DFT results

With DFT (r2SCAN), we obtain for an unsupported nanowire of diameter 0.58 nm with its axis along [2-1-10], made of Pd2Al3 (P-3m1, #164) (7 atoms per repeat, as Al4Pd3) (remark: not checked against measurements) an excess energy over the bulk crystal (0 K, surplus atoms referred to Pd metal) of 1.121 eV/atom and an excess energy per nominal surface area (0 K, surplus atoms referred to Pd metal) of 1.64 J/m².
Calculations on a freestanding 0.21 nm (110) film of OsSi (Pm-3m, #221) (1 atomic layer) with PBEsol on rescaled r2SCAN geometries (remark: not checked against measurements) yield an excess energy over the bulk crystal (0 K) of 1.874 eV/atom and an excess energy per nominal surface area (0 K) of 2.46 J/m².
With RPBE on rescaled r2SCAN geometries, we obtain for a free-standing 0.59 nm diameter [2-1-10] nanowire of NbSi2 (P6222) (9 atoms per repeat, as Nb3Si6) (remark: not checked against measurements; partly reconstructed from the ideal cut) an excess energy over the bulk crystal (0 K) of 1.144 eV/atom and an excess energy per nominal surface area (0 K) of 1.82 J/m².